* monoclinic In2AlPAs2 [Pm]: DFT-LDA (remark: doubtful: the gap is so narrow that the bands may be inverted) electron effective mass m* 0.03 mₑ